Computed values

Calculations on MgCd2O3 (No. 8) with r²SCAN yield a formation energy of -1.7 eV/atom. Calculations on TaNbN2 (No. 187) with r2SCAN+SOC (remark: doubtful: it includes the strain energy of another functional's geometry) yield a formation energy of -1.3 eV/atom. With PBEsol, we obtain for InGa3As2Sb2 (Pm) a formation energy of -0.2 eV/atom. With r2SCAN+rVV10, we obtain for WMo3TeS4Se3 (Pm) a formation energy of -0.8 eV/atom. Calculations on 2H-aluminum monophosphide with LDA yield a formation energy of -0.6 eV/atom. As measured, AlP (F-43m) has a formation enthalpy of -166.5 kJ/mol (single crystal, 298 K). With PBE, we obtain for CdZn2O3 (No. 36) a formation energy of -1.3 eV/atom. Calculations on K2BiSbO6 (No. 146) with LDA yield a formation energy of -1.5 eV/atom. Calculations on Ca6As3BrCl2 (No. 157) with MS2 yield a formation energy of -1.7 eV/atom.